Simulation summary

## AgIn$_{3}$Sb$_{2}$Te$_{2}$ in P$\bar{4}$m2
optB88-vdW results
atomic volume: 36 A^3/atom

## KAuH$_{2}$ in R$\bar{3}$m
PET-MAD-S 1.6 (machine-learned potential) results
remark: doubtful: it relaxed to a cell whose proportions differ from the given one's by over 8%
c$_{44}$: 6.45 GPa
Poisson's ratio ν$_{H}$ in the Hill approximation: 0.300
polycrystalline P-wave velocity: 2.147 km s⁻¹
transverse sound velocity v$_{t}$ of the polycrystalline aggregate: 1.147 km s⁻¹
θ$_{D}$^el: 138.0 K

## WO$_{3}$ in Pbcm, ε_[100] = +0.75%, uniaxial
DFT (PBEsol) results
lowest zone-centre optic mode frequency (negative when imaginary): -25.85 cm⁻¹

## Ag$_{2}$InAlTe$_{4}$ in I$\bar{4}$
OFR2 results
calculated minimum direct energy gap: 0.786 eV

## Rb2KTcO4 in I-4
r²SCAN+D3(BJ) results
formation enthalpy: -1.7 eV atom⁻¹

## AgAlSeS in Cc
DFT (PBEsol) results
B$_{0}$: 65 GPa

## Ta3W3N4 in P4mm
r²SCAN+SOC results
formation enthalpy: -0.7 eV atom⁻¹

## L12 MnPt3 in Pm-3m, -0.8% biaxial strain in the (110) plane
PET-OMat-S (machine-learned potential) results
strain energy: 1.901 meV atom⁻¹
mean in-plane stress σ$_{∥}$ (positive = tensile): -2.543 GPa

## ScIrGa$_{2}$ in Cmcm, pressurized to 3 GPa
HISS results
lowest zone-centre optic mode frequency (negative when imaginary): 71.42 cm⁻¹

## Cd$_{3}$HgSeTe$_{3}$ in Pmm2
OFR2 results
formation enthalpy: -0.4 eV atom⁻¹

## half-Heusler TiPtGe in F$\bar{4}$3m, ε_[001] = +2%, uniaxial
DFT (r2SCAN) results
lowest zone-centre optic mode frequency (negative when imaginary): 191.7 cm⁻¹

## Ti$_{2}$Ni$_{2}$InSb in I$\bar{4}$2d
PET-OMat-S (machine-learned potential) results
modulus of rigidity (Hill average): 62.75 GPa
isotropic Young's modulus in the Voigt–Reuss–Hill (VRH) scheme: 160.2 GPa
c$_{11}$: 209.0 GPa
c$_{12}$: 74.31 GPa
c$_{13}$: 74.68 GPa
c$_{33}$: 207.9 GPa

## KLi2Sb in Fm-3m
DFT (PBEsol) results
formation enthalpy: -0.5 eV atom⁻¹

## NbWSSe$_{3}$ in P3m1, pressurized to 4 GPa
rev-vdW-DF2 results
atomic volume: 19 A^3/atom

## Ba$_{2}$SrO$_{3}$ in Cmcm, pressurized to 4.5 GPa
rigid-ion Morse (force field) results
atomic volume: 18 A^3/atom

## SrGa$_{2}$Si$_{2}$ in P$\bar{3}$m1
AM05 results
average DOS within approximately ±0.2 eV of the Fermi level: 0.203 states/eV per atom

## RhZnAl4 in I41/amd
DFT-LDA results
atomic volume: 16 A^3/atom

## Ba2Ga3Sn in Pmm2
DFT (PBEsol) results
B$_{0}$: 42 GPa

## AuLiCu$_{2}$ in P4/mmm
DFT-LDA results
atomic volume: 12 A^3/atom

## ordered Sn$_{0.4}$Si$_{0.5}$Ge$_{0.1}$ in Imm2
DFT (PBEsol) results
estimated Vickers hardness (empirical correlation): 5.558 GPa
polycrystalline P-wave velocity: 5.034 km s⁻¹
transverse sound velocity v$_{t}$ of the polycrystalline aggregate: 2.874 km s⁻¹
θ$_{D}$^el: 322.5 K

## Cs$_{2}$Al$_{2}$As$_{2}$S in C2/m
DFT (PBEsol) results
lowest zone-centre optic mode frequency (negative when imaginary): 46.45 cm⁻¹
average high-frequency dielectric constant: 6.405
directionally averaged long-wavelength refractive index: 2.531

## In2PAs in R3m, +1% biaxial strain in the (0001) plane
PET-OMat-S (machine-learned potential) results
lowest zone-centre optic mode frequency (negative when imaginary): 37.30 cm⁻¹

## LiIrSe2 in R-3m
DFT (r2SCAN) results
atomic volume: 19 A^3/atom

## B3As2Sb in I-4m2, +1% biaxial strain in the (001) plane
DD-RSH-CAM results
calculated minimum direct energy gap: 1.441 eV